formula, system, method, remark, "shortest H-Al distance (adsorbate H, surface Al) [Å]"
atomic H on mixed-terminated (Al/Co) CoAl(110) precovered with 13.2 Al/nm², A = 0.91 nm², rev-vdW-DF2, the surface itself rearranges, 1.81